rhombohedral AlLaO<sub>3</sub>, F substituting for O adjacent to Ca substituting for La, lowest-energy structure taken separately for each charge / DD-r2SCAN (remark: rough, as the host's stress is far from linear; depends on the cell's size; not checked against measurements) / Ω<sub>rel</sub> at q = 0 -1.9 Å3 / rate of change of formation energy with (001) in-plane biaxial tensile strain at charge 0 176 meV/% / rate of change of the formation energy with uniaxial-stress tensile strain along [100], q = 0, lowest value over orientations 41 meV/% / strain derivative of the defect formation energy for uniaxial stress along [100] (tensile strain positive), charge state 0, maximum over defect orientations 42 meV/%
zinc blende SZn in F-43m, vacant Zn site adjacent to Cu substituting for Zn, in the lowest-lying minimum on its diffusion path / PBEsol (remark: not checked against measurements) / relaxation volume for q = -2, E<sub>F</sub> at the VBM -13.7 Å3 / trace of the relaxation volume tensor for q = -2, E<sub>F</sub> at the CBM -31.2 Å3
wurtzite GaN, Mg substituting for Ga adjacent to Ge substituting for Ga, lowest-energy structure taken separately for each charge / DD-r2SCAN (remark: not checked against measurements) / Ω<sub>rel</sub> at q = 0 1.5 Å3 / rate of change of formation energy with (001) in-plane biaxial tensile strain at charge 0 -46 meV/% / rate of change of the formation energy with uniaxial-stress tensile strain along [100], q = 0, lowest value over orientations -22 meV/% / strain derivative of the defect formation energy for uniaxial stress along [100] (tensile strain positive), charge state 0, maximum over defect orientations -12 meV/%
3C-SiC in F-43m, C on Si's site next to N on C's site, in its lowest form at each charge / HSE06 (remark: not checked against measurements) / relaxation volume for q = +1, E<sub>F</sub> at the VBM -9.0 Å3 / trace of the relaxation volume tensor for q = +1, E<sub>F</sub> at the CBM -9.4 Å3 / rate of change of the formation energy with equibiaxial tensile strain in (001), charge +1, Fermi level at the top of the valence band 173 meV/% / rate of change of the formation energy with uniaxial-stress tensile strain along [110], q = +1, Fermi energy at the valence band edge, lowest value over orientations 16 meV/% / strain coefficient of the formation energy (tension positive) for uniaxial loading along [110] with free lateral relaxation, most positive over orientations, charge +1, Fermi level at E<sub>V</sub> 166 meV/%
monoclinic O<sub>2</sub>Zr in P2<sub>1</sub>/c, Y substituting for Zr adjacent to Si substituting for Zr, lowest-energy structure taken separately for each charge / r²SCAN (remark: not checked against measurements) / relaxation volume for q = -1, E<sub>F</sub> at the VBM 12.5 Å3 / trace of the relaxation volume tensor for q = -1, E<sub>F</sub> at the CBM 12.4 Å3 / rate of change of the formation energy with equibiaxial tensile strain in (001), charge -1, Fermi level at the top of the valence band 9 meV/% / dE_f/dε (uniaxial stress ∥ [100], tensile ε > 0, q = -1, E<sub>F</sub> = E<sub>VBM</sub>) -68 meV/%
θ-Al<sub>2</sub>O<sub>3</sub> in C2/m, vacant O site adjacent to N substituting for O, in the lowest-lying minimum on its diffusion path / r²SCAN (remark: a rival form or path lies close; not checked against measurements) / relaxation volume for q = -1, E<sub>F</sub> at the VBM 1.7 Å3 / trace of the relaxation volume tensor for q = -1, E<sub>F</sub> at the CBM -5.5 Å3
wurtzite AlN in P63mc, Zr on Al's site next to Zr on Al's site, in its lowest form at each charge / HSE06 (remark: not checked against measurements) / relaxation volume for q = +1, E<sub>F</sub> at the VBM 18.2 Å3 / trace of the relaxation volume tensor for q = +1, E<sub>F</sub> at the CBM 25.2 Å3 / rate of change of the formation energy with equibiaxial tensile strain in (001), charge +1, Fermi level at the top of the valence band -311 meV/% / rate of change of the formation energy with uniaxial-stress tensile strain along [100], q = +1, Fermi energy at the valence band edge, lowest value over orientations -124 meV/% / strain coefficient of the formation energy (tension positive) for uniaxial loading along [100] with free lateral relaxation, most positive over orientations, charge +1, Fermi level at E<sub>V</sub> -83 meV/%
Ni in Fm-3m, I<sub>i</sub> migration, ferromagnetic, at rest I takes a site of Ni and pushes that atom out, at the highest saddle for diffusion in three dimensions, I next to 8 Ni, host Ni displaced off the lattice sites / RPBE (remark: rough, from a coarse k-mesh) / relaxation volume 35.2 Å3
ruthenium silicide (Ru<sub>2</sub>Si) in Pnma, vacant Ru site adjacent to a N interstitial defect, Ru vacancy at Wyckoff 4c, nearest Si neighbor at 2.45 Å / r²SCAN / defect relaxation volume (192-site supercell) 3.5 Å3 / nearest defect atom–Si distance 1.75 Å / N defect to vacant-site-center distance 2.00 Å / Q<sub>Bader</sub>(N), defect atom -1.49 e
bixbyite In<sub>2</sub>O<sub>3</sub> in Ia-3, native O interstitial adjacent to Zr substituting for In, lowest-energy structure taken separately for each charge / r²SCAN (remark: not checked against measurements) / relaxation volume for q = +1, E<sub>F</sub> at the VBM 7.3 Å3 / trace of the relaxation volume tensor for q = +1, E<sub>F</sub> at the CBM 12.7 Å3 / (dE_f/dε_∥)_min over orientations, (001) biaxial strain, tension positive, q = +1, E<sub>F</sub> = E<sub>VBM</sub> -98 meV/% / upper bound over defect orientations of the formation energy change per unit tensile biaxial strain in the (001) plane, charge +1, Fermi level at VBM -47 meV/% / rate of change of the formation energy with uniaxial-stress tensile strain along [110], q = +1, Fermi energy at the valence band edge, lowest value over orientations -56 meV/% / strain coefficient of the formation energy (tension positive) for uniaxial loading along [110] with free lateral relaxation, most positive over orientations, charge +1, Fermi level at E<sub>V</sub> -7 meV/%
HfO2 in Pca21, F on O's site next to Zr on Hf's site, in its lowest form at each charge / HSE06 (remark: not checked against measurements) / relaxation volume for q = +1, E<sub>F</sub> at the VBM 1.1 Å3 / trace of the relaxation volume tensor for q = +1, E<sub>F</sub> at the CBM 2.5 Å3 / rate of change of the formation energy with equibiaxial tensile strain in (001), charge +1, Fermi level at the top of the valence band -20 meV/% / dE_f/dε (uniaxial stress ∥ [100], tensile ε > 0, q = +1, E<sub>F</sub> = E<sub>VBM</sub>) -26 meV/%
iridium oxide (IrO<sub>2</sub>) in P4<sub>2</sub>/mnm, N interstitial defect, minimum-energy N_O kick-out configuration, N adjacent to 1 O, O host atoms displaced from lattice sites / r²SCAN (remark: rough, from a coarse k-mesh) / relaxation volume 5.7 Å3
β-Ga2O3 in C2/m, Be on Ga's site next to Cl on O's site, in its lowest form at each charge / HSE06 (remark: not checked against measurements) / relaxation volume for q = +1, E<sub>F</sub> at the VBM 3.3 Å3 / trace of the relaxation volume tensor for q = +1, E<sub>F</sub> at the CBM 10.7 Å3
hafnium carbide (HfC) in Fm-3m, vacancy-mediated Hf self-diffusion, matrix self-diffusion / r²SCAN / relaxation volume Ω<sub>rel</sub> of the lowest-energy state 1.9 Å3 / transition-state relaxation volume 5.8 Å3
zinc blende GaP in F-43m, Hg substituting for Ga, lowest-energy structure taken separately for each charge / DD-r2SCAN (remark: not checked against measurements) / relaxation volume for q = -1, E<sub>F</sub> at the VBM 8.3 Å3 / trace of the relaxation volume tensor for q = -1, E<sub>F</sub> at the CBM 11.1 Å3 / rate of change of the formation energy with equibiaxial tensile strain in (001), charge -1, Fermi level at the top of the valence band -54 meV/% / dE_f/dε (uniaxial stress ∥ [110], tensile ε > 0, q = -1, E<sub>F</sub> = E<sub>VBM</sub>) -26 meV/%
cubic Y2O3 in Ia-3, interstitial Fe, in the lowest form on its migration path / r²SCAN (remark: not checked against measurements) / relaxation volume for q = +3, E<sub>F</sub> at the VBM 15.8 Å3 / trace of the relaxation volume tensor for q = +3, E<sub>F</sub> at the CBM 28.8 Å3
cubic AsB in F-43m, vacant B site adjacent to C substituting for As, lowest-energy structure taken separately for each charge / HSE06 (remark: not checked against measurements) / relaxation volume for q = -2, E<sub>F</sub> at the VBM -12.6 Å3 / trace of the relaxation volume tensor for q = -2, E<sub>F</sub> at the CBM -10.5 Å3 / (dE_f/dε_∥)_min over orientations, (001) biaxial strain, tension positive, q = -2, E<sub>F</sub> = E<sub>VBM</sub> 149 meV/% / upper bound over defect orientations of the formation energy change per unit tensile biaxial strain in the (001) plane, charge -2, Fermi level at VBM 226 meV/% / rate of change of the formation energy with uniaxial-stress tensile strain along [110], q = -2, Fermi energy at the valence band edge, lowest value over orientations 32 meV/% / strain coefficient of the formation energy (tension positive) for uniaxial loading along [110] with free lateral relaxation, most positive over orientations, charge -2, Fermi level at E<sub>V</sub> 189 meV/%
IrAl in Pm-3m, interstitial O next to a vacancy of Al / r²SCAN (remark: only metastable, as the same atoms are lower as a pair) / defect relaxation volume (216-site supercell) 2.3 Å3 / nearest defect atom–Al distance 1.79 Å / O defect to vacant-site-center distance 1.53 Å / Q<sub>Bader</sub>(O), defect atom -1.25 e
diamond-cubic Ge in Fd-3m, lattice vacancy adjacent to substitutional S, lowest-energy structure taken separately for each charge / r²SCAN (remark: the spin is unsure) / Ω<sub>rel</sub> at q = 0 -15.3 Å3 / rate of change of formation energy with (001) in-plane biaxial tensile strain at charge 0 89 meV/% / rate of change of the formation energy with uniaxial-stress tensile strain along [110], q = 0, lowest value over orientations 3 meV/% / strain derivative of the defect formation energy for uniaxial stress along [110] (tensile strain positive), charge state 0, maximum over defect orientations 85 meV/%
Au-Al compound AuAl in P2<sub>1</sub>/m, rearranged defect that replaces one Al with Cl, β = 92° / r²SCAN (remark: another form has nearly the same energy) / defect relaxation volume (240-site supercell) 16.5 Å3 / nearest defect atom–Al distance 2.27 Å / Q<sub>Bader</sub>(Cl), defect atom -0.95 e
θ-NTa, vacant N site adjacent to As substituting for N, in the lowest-lying minimum on its diffusion path / RPBE (remark: a rival form or path lies close; a doubtful electronic state; not checked against measurements) / relaxation volume 14.5 Å3
hexagonal La<sub>2</sub>O<sub>3</sub> in P-3m1, native O interstitial adjacent to Hf substituting for La, lowest-energy structure taken separately for each charge / DD-r2SCAN (remark: not checked against measurements) / relaxation volume for q = +1, E<sub>F</sub> at the VBM 2.7 Å3 / trace of the relaxation volume tensor for q = +1, E<sub>F</sub> at the CBM 3.2 Å3 / rate of change of the formation energy with equibiaxial tensile strain in (001), charge +1, Fermi level at the top of the valence band 73 meV/% / rate of change of the formation energy with uniaxial-stress tensile strain along [100], q = +1, Fermi energy at the valence band edge, lowest value over orientations -30 meV/% / strain coefficient of the formation energy (tension positive) for uniaxial loading along [100] with free lateral relaxation, most positive over orientations, charge +1, Fermi level at E<sub>V</sub> 76 meV/%
α-quartz GeO<sub>2</sub>, Ca interstitial defect, in the lowest-lying minimum on its diffusion path / HSE06 (remark: not checked against measurements) / relaxation volume for q = +2, E<sub>F</sub> at the VBM 14.8 Å3 / trace of the relaxation volume tensor for q = +2, E<sub>F</sub> at the CBM 32.7 Å3
zinc blende AsGa, Sn substituting for Ga adjacent to Mg substituting for Ga, lowest-energy structure taken separately for each charge / HSE06 / Ω<sub>rel</sub> at q = 0 17.8 Å3 / minimum dE_f/dε over defect orientations for biaxial tensile strain in the (001) plane, charge state 0 -93 meV/% / upper bound over defect orientations of the formation energy change per unit tensile biaxial strain in the (001) plane, defect charge 0 -89 meV/% / rate of change of the formation energy with uniaxial-stress tensile strain along [110], q = 0, lowest value over orientations -47 meV/% / strain derivative of the defect formation energy for uniaxial stress along [110] (tensile strain positive), charge state 0, maximum over defect orientations -41 meV/%